Computed values

crystal, symmetry, case, method, formation energy [eV]
YMg2Sr, No. 123, "neutral vacancy on the Sr sublattice, 32-atom cell, chemical potentials of the pure elements", GGA-PBEsol, 1.70
AlGaNP, No. 8, "neutral vacancy on the N sublattice (site 1 of 3), 36-atom cell, chemical potentials of the pure elements", MACE-MPA-0 (machine-learned potential), 3.07